First-principles data

At the r2SCAN, with a core hole level, Bi2PdPt2Te2 in R3m (element: Pt) shows a mean Pt 4f7/2 core-level binding energy from core-hole calculations of 71.78 eV and a largest Pt 4f7/2 core-level shift between any two sites of 0.87 eV.

According to r2SCAN+U, perovskite CrO3Tl has a formation enthalpy of -1.6 eV per atom.

According to DFT-r2SCAN, H6RhTh in R-3m has a volume of 9 Å^3/atom.

According to DD-RSH-CAM with spin-orbit coupling, lead cyanamide in C2/m has a theoretical band gap Eg of 2.5 eV.

At the DFT-r2SCAN level, Li5Mg2N3 in R3m shows a volume of 10 Å^3/atom.

According to r2SCAN+rVV10, I6Ra2Sr in P-62m (remark: without LO-TO splitting) has a highest optical phonon frequency at Γ of 114 cm⁻¹.

According to phonons alone in r2SCAN, at 300 K, ordered Hf0.5Zr0.5AuGa in P-6m2 has an electron MFP at 300 K from r²SCAN of 17.5 nm.

According to DFT-HSE06, Bi3LaS6 in Pmn21 has a theoretical band gap Eg of 2.1 eV.

According to r2SCAN+rVV10, Br8CdF32Rb6 in P422 has a volume of 18 Å^3/atom.

According to r2SCAN+rVV10, BrOTl in C2/m has a magnetic moment per atom of 0.0 μ_B/atom.

According to r2SCAN+rVV10, ordered TaO2I0.5Cl0.5 in Amm2 has a theoretical band gap Eg of 0.9 eV.

According to r2SCAN+rVV10, Cs2S3Ti in Cmcm has a formation enthalpy of -1.7 eV per atom.

According to DFT-HSE06, NaO6Te2Y in P21/c has a theoretical Eg^dir of 4.78 eV.

According to r2SCAN+rVV10, Ba4BrFN2 in R-3m has a density of 5.50 g/cm³, a decomposition energy (negative if stable) of 2 meV/atom and an E_coh of 4.37 eV per atom.

At the DFT-PBEsol level, HgNi3RbS2 in R-3m shows a magnetic moment per atom of 0.0 μ_B/atom.

At the r2SCAN+U level, Rb2LiCoF6 in P-3m1 shows a density of 4.01 g/cm³ and a decomposition energy (negative if stable) of 12 meV/atom.

At the DFT-r2SCAN level, CaYRh4Sn2 in P4/mmm shows a formation enthalpy of -0.7 eV per atom.

At the r2SCAN with independent particles and G0W0's gap level, NaCa3SnSb in Pmn21 (gap: G0W0, wavelength: 700, thickness: 500) shows a polarization anisotropy of the absorption onset of 0.47 eV, an optical absorption coefficient α at 700 nm of 4.54 per μm, a theoretical maximum solar cell efficiency for a film 500 nm thick of 30.9 % and an IPA optical dielectric constant of 10.21.

According to r2SCAN, for the best-conducting or the mean polarisation, CaPd in Cmcm has a lowest plasmon energy (best-conducting or mean polarization) of 6.87 eV.

At the DFT-HSE06 level, CN2Pb3S2 in C2/m shows a theoretical Eg^dir of 2.38 eV.

According to DFT-r2SCAN, AcSbTe in I4/mmm has a planar-surface αs of 54 %, a −ε1/ε2 at 633 nm of 0.00, a spectral reflectance at 633 nm of 39 % and a visible light transmittance of a film 10 nm thick of 73 %.

At the r2SCAN+rVV10 level, Cs2RbBiO4 in Pmmn shows a magnetic moment per atom of 0.0 μ_B/atom.

According to DFT-r2SCAN, B4Co4La in P42/n has a magnetic moment per atom of 0.3 μ_B/atom.

According to DFT-PBEsol, Al3Li2Ni in P-3m1 has a lowest principal resistivity ρ_min at 300 K (phonon scattering only) of 7.76 micro-ohm cm, a maximum-to-minimum directional resistivity ratio of 1.17, a line resistivity at 8 nm linewidth and 300 K (square cross-section) of 26.0 micro-ohm cm and a density × phonon-limited electrical resistivity at 300 K of 26.7 μΩ cm g/cm³.